First-principles data

We ran rev-vdW-DF2 on the acetylacetonate species Ir(C2H4)(acac) adsorbed on the (100) face of iridium (acac: acetylacetonate) and found that its shortest bond from adsorbate Ir to surface Ir is 2.55 Å, its shortest bond from adsorbate C to surface Ir is 2.16 Å, its shortest bond from adsorbate O to surface Ir is 2.00 Å, its longest Ir-C bond length within the adsorbate is 2.15 Å, its longest C-C bond length within the adsorbate is 1.51 Å and its Ir-O bond length within the adsorbate is 2.29 Å. We ran PBE0-D3(BJ)/SMD//B3LYP-D4 on the reaction of H3O⁺(aq) with the ZnSe model cluster Zn(OH)(H2O)2-SeH that hydrolyzes the Zn–Se bond (3 more waters included explicitly, 1 mol dm⁻³ etchant, proceeds by hydrolysis) (remark: this method missed its lab check; includes the metal's uptake of water; the metal may hold too few waters) and found that its Gibbs energy of the reactant complex relative to the separated reactants (25 °C) is -46.8 kJ/mol, its Gibbs energy of the transition state relative to the separated reactants (Zn-Se breaks, 25 °C) is 8.0 kJ/mol and its Gibbs energy of the product complex relative to the separated reactants (25 °C) is -8.8 kJ/mol. We ran PBEsol ΔSCF on r²SCAN+rVV10 geometries on a C atom (bonded to 3 H and N; 2.0 Å above the adsorbate-free surface's top heavy atom; one of 2 alike) of intact adsorbed HfCp(NMe2)3 on hydroxyl-covered anatase TiO2(001) with a terminal OH density of 4.7 × 10¹⁴ cm⁻² (coverage = 0.78/nm2) (remark: its lab check passed, but had no case like this; the real surface's full reconstruction is left out; at best metastable, as a reacted form is lower) and found that its core-level C 1s binding energy (from the vacuum level of the adsorbate-free surface, calibrated to one measured line) is 290.22 eV. When H adatom on Rh(211) precovered with 2.8 CH2CHCH2 per nm² (1.07 nm² of surface per periodic cell) is calculated with r²SCAN+rVV10//rev-vdW-DF2 (remark: the same calculation in rev-vdW-DF2 missed its lab check on clean surfaces; the slab's lower magnetic state isn't used), the formation energy (against H2(g)) is -0.57 eV and the change in adsorption energy from the clean surface (positive if weaker) is 0.11 eV. When the band of the skeletal bend at N bonded to two C and Si (mixed with the rock of CH3 bonded to C; one mode per cell) at the reacting site after the step O-SiMe3* + SiH2(NEt2)2 → O-SiH2(NEt2)* + SiMe3(NEt2) (earlier: SiMe3(NMe2) binds at O-H and loses NMe2 as HNMe2) on α-cristobalite SiO2(101) with 4.9 single silanols per nm² (1.6 nm² cell) is calculated with r²SCAN+rVV10 (remark: not checked against measurements; the product may have lower forms; less sure, as it couples to atoms that were held), the infrared intensity (per cell, field normal to the surface) is 14 km/mol. We ran r²SCAN ΔSCF on r²SCAN+rVV10 geometries on a C atom (bonded to H and 2 C) of intact adsorbed hexafluoroacetylacetone (enol) on clean Al(111) surface (coverage = 0.91/nm2) (remark: its lab check passed, but had no case like this) and found that its core-level C 1s binding energy (from the Fermi level, calibrated to one measured line) is 284.55 eV. We ran r2SCAN meta-GGA on a Ga atom (bonded to 4 O at 1.81 to 1.89 Å) in amorphous In-Ga-Zn-O (In:Ga:Zn = 2:1:3) (non-defective cell, melt-quench realization 6) (remark: such values missed their lab check; a learned potential made the glass) and found that its quadrupole coupling C_Q of ⁷¹Ga is 15.3 MHz and its field-gradient asymmetry η is 0.28. When one impact of a neutral 25 eV Xe atom on Si0.5Ge0.5(100)-(2×1), with one Cl on each dimer atom (incident along the normal, aimed at a point 0.1 Å from the highest Si atom, on a line that passes 0.64 Å from Cl 1.9 Å above the top and 0.10 Å from Si at the top, slab at 0 K, depths below the host's highest atom, negative above it) is calculated with r²SCAN molecular dynamics (remark: one trajectory, not a mean), the kinetic energy of the slab (at 63.2 fs) is 13.77 eV, the kinetic energy of the slab (at 82.7 fs) is 12.74 eV, the kinetic energy of the slab (at 210.9 fs) is 5.81 eV, the kinetic energy of the slab (at 336.9 fs) is 5.49 eV, the kinetic energy of the slab (at 456.9 fs) is 4.95 eV and the kinetic energy of the slab (at 612.9 fs) is 4.29 eV. When the aqueous cleavage of the Si-O bond of Si(OH)3-OC(O)CH3 (a cluster model of deposited SiO2) by acid hydrolysis with H3O⁺ (associative pathway, 3 additional explicit waters, etchant concentration 1 mol/L) is calculated with ωB97M-V/C-PCM//B3LYP-D4 (remark: this method missed its lab check; probably too high, as the hydronium must stay beside the bond), the Gibbs energy barrier at 25 °C (largest rise from the reactants or any minimum reached first) is 63.6 kJ/mol and the log10 of the Eyring rate per bond in s⁻¹ (25 °C, 1 mol/L of etchant) is 1.7. We ran optB88-vdW//rev-vdW-DF2 on splitting of CH2C(C)C(C)CH2* into CH2C(C)CC* + CH2* on the mixed aluminum/ruthenium-terminated RuAl(110) surface (remark: not checked against measurements) and found that its reaction energy (each species adsorbed separately) is 0.50 eV. We ran r2SCAN meta-GGA on an O atom (bonded to 4 In; 3.34 Å from the defect) at interstitial H (charge -1; as H on metal; nearest metals Zn at 1.7 Å, In at 1.8 Å, Ga at 2.8 Å, In at 3.3 Å and In at 3.4 Å) in amorphous In-Ga-Zn-O (In:Ga:Zn = 4:1:1) (remark: such values missed their lab check; a learned potential made the glass; usually not the lowest form at this charge) and found that its quadrupole coupling C_Q of ¹⁷O is -3.39 MHz and its field-gradient asymmetry η is 0.55. We ran HSE06+rVV10 on r²SCAN+rVV10 geometries on Ti adatom on freestanding pristine 1H-MoS2 monolayer, biaxially stretched by 6% (remark: not checked against measurements; may not be converged; a trap on the path costs more to leave; the highest hop lies on one face, not in the crossing) and found that its barrier to pass through the sheet from where it lands is 0.44 eV.